DFT results

- Na2CdTiO4 (space group I-4), (100) surface, 10.2 Å film: LDA electron affinity (EA) 3.98 eV
- Nb4MgO10 (space group P1), titanium substituting for niobium (Ti_Nb) (site 4 of 4), substituted fraction x = 1/8: r2SCAN-L (remark: doubtful: it includes the strain energy of another functional's geometry) ΔE_sub -1.16 eV
- Mg2La3Pt2AuIn (space group Amm2), neutral Mg-on-In antisite, 36-atom cell, from the pure elements: HSE06 (remark: doubtful: it includes the strain energy of another functional's geometry) E_f 0.35 eV
- (110)-oriented V3AsN surface (space group Cmcm), 11.7 Å thick film: r2SCAN+D3(BJ)-ATM (remark: doubtful: the cells may differ in a second way, such as a distortion that only some of them made, so their differences needn't come from the stated change) electronic DOS in a window of about ±0.2 eV centered on the Fermi energy 0.657 states/eV per atom
- GaIn2TeSe2, neutral indium vacancy (V_In) (site 1 of 4) in a sheet, supercell size: 36 atoms: r2SCAN+rVV10 total magnetic moment per cell 1 Bohr magnetons, maximum atom-resolved spin moment 0.210 Bohr magnetons
- ZnMgS2 (space group Pnma): r2SCAN+D3(BJ) ΔEf -1.30 eV/atom
- Ga3InFe2Se8 (space group C2): PBEsol+DMFT maximum dynamically screened moment of a d shell in the paramagnetic state 3.291 Bohr magnetons, maximum instantaneous local moment of a d shell 3.368 Bohr magnetons
- CaAu2Si2 (space group I4/mmm), (100) surface, 6.5 Å film: PBEsol+D3(BJ) (remark: doubtful) electronic DOS in a window of about ±0.2 eV centered on the Fermi energy 0.372 states/eV per atom
- Al3CuNiPdZr3 (space group P-6), neutral aluminum vacancy (V_Al), 27-atom supercell, referenced to the pure elements: HSE06 (remark: doubtful: it includes the strain energy of another functional's geometry) E_f 3.23 eV
- PdFr2Br6 (space group Fm-3m), neutral francium vacancy (V_Fr), 36-atom supercell, referenced to the pure elements: LDA (remark: doubtful: it includes the strain energy of another functional's geometry) E_f 5.15 eV
- yttrium tantalate (YTaO4) (space group I4_1md), (110) surface plane, 7.3 Å thick film: PBEsol electron affinity (EA) 3.58 eV
- Au4La3Sr (space group P4/mmm), neutral antisite strontium on the lanthanum sublattice (Sr_La) (site 3 of 3), 32-atom supercell, referenced to the pure elements: r2SCAN+SOC E_f 0.16 eV
- Ta3Mo (space group Pmma), (100) surface, 4.6 Å film: optPBE-vdW work function Φ 4.69 eV
- lithium orthotantalate (Li3TaO4) (space group C2/m): HSE06 minimum distance between any two atoms 1.932 angstrom
- Al5W (space group P6_322), rhenium substituting for tungsten (Re_W), substituted fraction x = 1/6: PBEsol electronic DOS in a window of about ±0.4 eV centered on the Fermi energy 0.202 states/eV per atom
- ZnHg3S4 (space group P-43m), cadmium substituting for zinc (Cd_Zn), substituted fraction x = 1/4: HSE06 (remark: doubtful: it includes the strain energy of another functional's geometry) ΔE_sub 0.33 eV
- (010)-oriented ZnCu5Au4 surface (space group C2/m), 7.7 Å thick film: r2SCAN mean nearest-neighbour distance 2.610 angstrom, vertical distance between the film's topmost and bottommost nuclei 5.957 angstrom, minimum distance between any two atoms 2.576 angstrom
- AlGa7P8 (space group Cm), neutral phosphorus vacancy (V_P) (site 4 of 8), supercell size: 32 atoms: r2SCAN average outward relaxation of the first-neighbor shell around the defect -0.151 angstrom, maximum host-atom displacement 0.366 angstrom
- molybdenum tetrabromide (MoBr4) (space group C2/m): r2SCAN+rVV10 a-axis lattice constant 12.20 angstrom, b-axis lattice constant 6.928 angstrom, length of lattice vector c 8.613 angstrom
- Cr2AgS4 (space group I41/amd), Hg substituting for Ag, 1 in 4: AM05 (remark: doubtful: it includes the strain energy of another functional's geometry) ΔE_sub -0.10 eV
- AlIn3Sc2N6 (space group P31m): PBEsol bulk modulus B 149 GPa
- Mg2PdBi (space group P4/mmm): HSE06 computed bandgap energy 0.00 eV
- Sn2AgAu3 (space group Cmcm): HSE06 computed bandgap energy 0.00 eV
- AlTa2ZrC2 (space group P6_3/mmc), niobium substituting for zirconium (Nb_Zr), substituted fraction x = 1/8: LDA electronic DOS in a window of about ±0.4 eV centered on the Fermi energy 0.294 states/eV per atom